Computed values

| Compound | Case | Method | Remark | Result |
|---|---|---|---|---|
| reaction Rh(CH2CHCHCH2)(Cp)* + O* → Rh(CH2CHCHCH2)* + cyclo[CH(O)CHCHCHCH]* on Rh(100) | - | rev-vdW-DF2 | this method puts whole depositions too far uphill; an adsorbate's ring lies on the surface, and has nearly left its metal | reaction energy relative to isolated adsorbed species, without coadsorbate interactions 0.03 eV |
| reaction TiCpCl3* → TiCl3* + (Cp)* on Si/Ti-terminated Ti5Si3(0001) | - | optB88-vdW//rev-vdW-DF2 | this method puts whole depositions too far uphill; the program warned about an electronic state | reaction energy relative to isolated adsorbed species, without coadsorbate interactions -1.69 eV |
| bare monoclinic WO3(001) | reaction InMe3 → InMe2* + Me* (dissociative adsorption), 1.08 nm² cell | HSE06-D3(BJ)//r2SCAN+rVV10 | not checked against measurements | E_rxn (product vs. separated reactants) -0.36 eV |
| hydroxylated α-cristobalite SiO2(101) with 4.9 single silanols per nm² | reaction O-InEt2* + O3 → O-InEt(OOOEt)* (oxidant's insertion; following O-H* + InEt3 → O-InEt2* + C2H6; the grafted In is bonded to one O and one OH of the surface), 1.63 nm² surface cell | ωB97M-V//r2SCAN+rVV10 | not checked against measurements | E_rxn (product vs. separated reactants) -3.37 eV; reaction energy relative to the separated reactants, product at the best site found -3.59 eV |
| step CH3CH2OH* → CH2CH2OH* + H* on DMBD-precovered Ru(0001) (1.3 DMBD/nm²) | 1.59 nm² cell, dmbd: 2,3-dimethylbutadiene | r2SCAN+rVV10//rev-vdW-DF2 | not checked against measurements | reaction energy relative to isolated adsorbed species, without coadsorbate interactions -0.16 eV |
| otherwise bare GaSb(110) | reaction CH3* + H* → CH4(g) (recombinative desorption) at two bonded surface atoms (Ga-CH3 and Sb-H), 1.58 nm² surface cell | ωB97M-V//r2SCAN+rVV10 | not checked against measurements | energy of reaction to the separated products -0.26 eV; surface reaction energy excluding product desorption -0.48 eV; desorption energy of the gaseous product 0.22 eV |
| the reaction ZrF4* + AlCl2* → AlCl2F* + ZrF3* on Al-terminated D023-ZrAl3(110) | - | RPBE//rev-vdW-DF2 | this method puts whole depositions too far uphill | reaction energy relative to isolated adsorbed species, without coadsorbate interactions 0.31 eV |
| the reaction Ti(NH3)Cp2* → Ti(NH2)Cp2* + H* on N/Ti-terminated TiN(100) | - | r2SCAN+rVV10//rev-vdW-DF2 | this method puts whole depositions too far uphill | reaction energy relative to isolated adsorbed species, without coadsorbate interactions -0.91 eV |
| Hf(N(CH3)2)4(NH3)* → Hf(N(CH3)2)4* + NH3* on Hf/N-terminated HfN(100) | - | optB88-vdW//rev-vdW-DF2 | this method puts whole depositions too far uphill | reaction energy relative to isolated adsorbed species, without coadsorbate interactions -0.78 eV |
| elementary step SiF4* → SiF3* + F* on the Si-precovered (15.3 per nm²) Si-terminated IrSi(011) surface, axes b < a < c | surface cell area 1.57 nm² | rev-vdW-DF2 | not checked against measurements; the surface itself rearranges; the layer is metastable | reaction energy relative to isolated adsorbed species, without coadsorbate interactions -1.27 eV |
| SiH2Cl2* → SiHCl2* + H* on Si-terminated C54-TiSi2(111) with preadsorbed CH3CH(CH3)O at 4.4 nm⁻² | surface cell area 1.36 nm² | rev-vdW-DF2 | not checked against measurements; the surface itself rearranges; the layer rearranges into a lower form than its reference; an adsorbed state may be short-lived; the layer rearranges into a higher form than its reference, and a lower one may exist; the layer has a lower arrangement that the search missed; the search may have missed a lower arrangement of the layer | reaction energy relative to isolated adsorbed species, without coadsorbate interactions 0.44 eV |
| the reaction Ir(CH2CHCH2)(CO)3* + H* → Ir(CO)3* + CH3CHCH2* on Ir(100) | - | rev-vdW-DF2 | this method puts whole depositions too far uphill | reaction energy relative to isolated adsorbed species, without coadsorbate interactions 0.06 eV |
| reaction ZrCpCl3* + SiH3* → ZrCpCl2* + SiH3Cl* on Si-terminated ZrSi2(021) (axes c < a < b) | - | RPBE//rev-vdW-DF2 | this method puts whole depositions too far uphill | reaction energy relative to isolated adsorbed species, without coadsorbate interactions 0.44 eV |
| amorphous Si3N4 with 4.3 F and 4.3 NH per nm² | etch step (*N)2(*NH)SiF + HF(g) + HF(g) → (*N)(*NH)SiF2 + *NH + HF(g) (HF breaking the Si-N back bond (to *N), with a second HF as the proton's relay), at the Si that starts bonded to F at 1.59, N at 1.69, N at 1.80 and N at 1.84 Å, whose 1.80 Å bond breaks, 1.16 nm² cell | HSE06-D3(BJ)//r2SCAN+rVV10 | not checked against measurements; its edge-sharing tetrahedra may be unusually reactive; one patch of a glass that a learned potential made; one site of one small amorphous model; the surface is metastable, as it has a lower form | reaction energy ΔEr (free reactants to adsorbed products, desorption excluded) -0.78 eV |
| Si0.5Ge0.5(100) 2×1 with a single F bonded to each dimer atom | etch step (*Ge)(*GeF)(*Si)SiF + F(g) → (*Ge)(*GeF)SiF2 + *Si• (F• breaking the Si-Si back bond), initial bond lengths at one Si site: Si–F 1.59 Å, Si–Si 2.36 Å, Si–Ge 2.39 and 2.47 Å, cell area 1.22 nm² | RPBE//r2SCAN+rVV10 | not checked against measurements; a structure isn't fully relaxed; its electronic state is in doubt; one random arrangement of the alloy | product energy with respect to the separated reactants -3.48 eV |
| amorphous-phase GeS2 | reaction Ge-S + H2 → Ge-H + H-S of one molecule with one Ge-S bond, one site picked for a low-lying product, d(Ge–S) = 2.14 Å, ∠Ge–S–Ge = 104°, attacked Ge bound to 3 S, leaving S to 2 Ge | r2SCAN on r2SCAN+rVV10 geometries | the same calculation in r2SCAN+rVV10 missed its lab check on reaction energies; a learned potential made the glass; the attacked bond doesn't fully break | ΔEr with respect to the isolated gas molecule and the empty glass host (exothermic if < 0) -0.55 eV |
| SiHCl3* → SiHCl2* + Cl* step on Si-terminated Mo3Si(110) at a PF3 precoverage of 3.7 nm⁻² | surface cell area 1.35 nm² | r2SCAN+rVV10//rev-vdW-DF2 | not checked against measurements | reaction energy relative to isolated adsorbed species, without coadsorbate interactions -0.44 eV |
| the reaction SiBr3Cl* → SiBr2Cl* + Br* on Si-terminated HfSi(210) (axes b < c < a) | - | r2SCAN+rVV10//rev-vdW-DF2 | not checked against measurements | reaction energy relative to isolated adsorbed species, without coadsorbate interactions -2.37 eV |
| decomposition of adsorbed Mo(C6H6)2 to adsorbed Mo(C6H6) and C6H6 over the Mo/N-terminated (001) surface of β-Mo2N | - | optB88-vdW//rev-vdW-DF2 | this method puts whole depositions too far uphill; an adsorbed state has a lower form, perhaps behind a barrier | reaction energy relative to isolated adsorbed species, without coadsorbate interactions -2.78 eV |
| SiFN(CH3)2* → SiN(CH3)2* + F* on the Si-terminated Mo5Si3(110) surface | - | optB88-vdW//rev-vdW-DF2 | not checked against measurements | reaction energy relative to isolated adsorbed species, without coadsorbate interactions 0.26 eV |
| dissociation of adsorbed AlH(CH3)2 into adsorbed Al(CH3)2 and H on PF3-precovered Al/Ni-terminated NiAl(110) (3.2 PF3/nm²) | surface cell area 0.94 nm² | optB88-vdW//rev-vdW-DF2 | this method puts whole depositions too far uphill | reaction energy relative to isolated adsorbed species, without coadsorbate interactions -0.07 eV |
| step SiHCl3* → SiCl3* + H* on Si-precovered CsCl-type RuSi(110) (Ru/Si termination, 14.4 Si nm⁻²) | surface cell area 0.97 nm² | optB88-vdW//rev-vdW-DF2 | not checked against measurements; the surface itself rearranges | reaction energy relative to isolated adsorbed species, without coadsorbate interactions -0.66 eV |
| Ge(110) covered by 1 ML H (one per top Ge atom) | etch step (*Ge)(*GeH)2GeH + F(g) → (*Ge)(*GeH)2Ge• + HF(g) (F• taking H), 1.36 nm² surface cell | HSE06-D3(BJ)//r2SCAN+rVV10 | not checked against measurements | ΔE_rxn (separated reactants → separated products) -2.80 eV; energy of the adsorbed products relative to the separated reactants, before desorption -2.99 eV; product desorption energy 0.19 eV |
| AlFI* → AlI* + F* on the Al-terminated Ni2Al3(10-11) surface | - | optB88-vdW//rev-vdW-DF2 | this method puts whole depositions too far uphill | reaction energy relative to isolated adsorbed species, without coadsorbate interactions -0.27 eV |